| compound | theory | remark | result |
|---|---|---|---|
| the reaction Ru(cyclo[CCHCHCHCH])(C2H5)(CO)2* → Ru(C2H5)(CO)2* + cyclo[CCHCHCHCH]* on Ru(10-15) | harmonic transition-state theory on rev-vdW-DF2 | this method missed its lab check on barriers | log10 k_fwd (s⁻¹) at 200 °C 4.8; log10 k_fwd (s⁻¹) at 300 °C 6.4; log10 k_fwd (s⁻¹) at 400 °C 7.5; log₁₀(k_−1/s⁻¹), reverse step, per site with θ = 1 for each reacting adsorbate, T = 300 °C -0.8 |
| the reaction CH2OH* → HCHO* + H* on Mo(111) | harmonic transition-state theory on r²SCAN+rVV10//rev-vdW-DF2 | the same calculation in rev-vdW-DF2 missed its lab check on barriers | log10 k_fwd (s⁻¹) at 200 °C 9.6; log10 k_fwd (s⁻¹) at 300 °C 10.2; log10 k_fwd (s⁻¹) at 400 °C 10.6; log₁₀(k_−1/s⁻¹), reverse step, per site with θ = 1 for each reacting adsorbate, T = 300 °C 0.4 |
| F–H bond cleavage in adsorbed HF, leaving F* and H*, on θ-CuAl2(001) with Al termination | harmonic transition-state theory on rev-vdW-DF2 | this method missed its lab check on barriers; the saddle is mainly another motion than the bond's breaking | log10 k_fwd (s⁻¹) at 200 °C 12.4; log10 k_fwd (s⁻¹) at 300 °C 12.5; log10 k_fwd (s⁻¹) at 400 °C 12.6; log₁₀(k_−1/s⁻¹), reverse step, per site with θ = 1 for each reacting adsorbate, T = 300 °C -1.6; log10 of the reactive sticking coefficient at 300 °C -0.3 |
| decomposition of chemisorbed or physisorbed N(CH3)2 to surface-bound CH3NCH2 and H on Al/Co-terminated CoAl(110) | harmonic transition-state theory on RPBE//rev-vdW-DF2 | - | log10 k_fwd (s⁻¹) at 200 °C 10.2; log10 k_fwd (s⁻¹) at 300 °C 10.7; log10 k_fwd (s⁻¹) at 400 °C 11.1; log₁₀(k_−1/s⁻¹), reverse step, per site with θ = 1 for each reacting adsorbate, T = 300 °C 3.4 |
| the reaction cyclo[CH2CH2CHCHCH]* → CpH* + H* on Co(0001) | harmonic transition-state theory on r²SCAN+rVV10//rev-vdW-DF2 | the same calculation in rev-vdW-DF2 missed its lab check on barriers | log10 k_fwd (s⁻¹) at 200 °C 11.9; log10 k_fwd (s⁻¹) at 300 °C 12.1; log10 k_fwd (s⁻¹) at 400 °C 12.3; log₁₀(k_−1/s⁻¹), reverse step, per site with θ = 1 for each reacting adsorbate, T = 300 °C 7.4 |
| the reaction IrO(CH2CHCHCH2)* → Ir(CH2CHCHCH2)* + O* on Ir(111) | harmonic transition-state theory on RPBE//rev-vdW-DF2 | - | log10 k_fwd (s⁻¹) at 200 °C 9.8; log10 k_fwd (s⁻¹) at 300 °C 10.4; log10 k_fwd (s⁻¹) at 400 °C 10.9; log₁₀(k_−1/s⁻¹), reverse step, per site with θ = 1 for each reacting adsorbate, T = 300 °C 6.4 |
| splitting of surface-bound SiF into adsorbed fluorine and silicon atoms on Si-terminated tetragonal WSi2(112) | harmonic transition-state theory on RPBE//rev-vdW-DF2 | the surface itself rearranges | log10 k_fwd (s⁻¹) at 200 °C 5.4; log10 k_fwd (s⁻¹) at 300 °C 6.8; log10 k_fwd (s⁻¹) at 400 °C 7.7; log₁₀(k_−1/s⁻¹), reverse step, per site with θ = 1 for each reacting adsorbate, T = 300 °C 0.6 |
| the reaction SiBr3I* → SiBr2I* + Br* on Si-terminated tetragonal MoSi2(112) | harmonic transition-state theory on optB88-vdW//rev-vdW-DF2 | the same calculation in rev-vdW-DF2 missed its lab check on barriers; an adsorbate has partly split | log10 k_fwd (s⁻¹) at 200 °C 11.3; log10 k_fwd (s⁻¹) at 300 °C 11.5; log10 k_fwd (s⁻¹) at 400 °C 11.6 |
| decomposition of chemisorbed or physisorbed CH3CH2CH2 to surface-bound CH3CH2CH and H on Ni/Si-terminated NiSi(111) | harmonic transition-state theory on optB88-vdW//rev-vdW-DF2 | the same calculation in rev-vdW-DF2 missed its lab check on barriers; the barrier may be too low, as DFT didn't follow the whole path | log10 k_fwd (s⁻¹) at 200 °C -1.1; log10 k_fwd (s⁻¹) at 300 °C 1.3; log10 k_fwd (s⁻¹) at 400 °C 3.0; log₁₀(k_−1/s⁻¹), reverse step, per site with θ = 1 for each reacting adsorbate, T = 300 °C 2.1 |
| CH4* dissociation to CH3* + H* at the (211) surface of rhodium | harmonic transition-state theory on RPBE//rev-vdW-DF2 | the reactant is unbound in this method, so this means little | log10 k_fwd (s⁻¹) at 200 °C 7.3; log10 k_fwd (s⁻¹) at 300 °C 8.1; log10 k_fwd (s⁻¹) at 400 °C 8.7 |
| reaction Al(N(CH3)2)* + H* → Al* + HN(CH3)2* on Al-terminated RuAl(100) | harmonic transition-state theory on RPBE//rev-vdW-DF2 | - | log10 of the forward reaction rate per site in s⁻¹ at unit coverages and 200 °C -4.9; log10 of the forward reaction rate per site in s⁻¹ at unit coverages and 300 °C -1.6; log10 of the forward reaction rate per site in s⁻¹ at unit coverages and 400 °C 0.7; log₁₀(k_−1/s⁻¹), reverse step, per site with θ = 1 for each reacting adsorbate, T = 300 °C 2.6 |
| BO* → B* + O* on Al/Ir-terminated IrAl(110) | harmonic transition-state theory on rev-vdW-DF2 | this method missed its lab check on barriers | log10 k_fwd (s⁻¹) at 200 °C -5.8; log10 k_fwd (s⁻¹) at 300 °C -2.6; log10 k_fwd (s⁻¹) at 400 °C -0.3; log₁₀(k_−1/s⁻¹), reverse step, per site with θ = 1 for each reacting adsorbate, T = 300 °C 5.8 |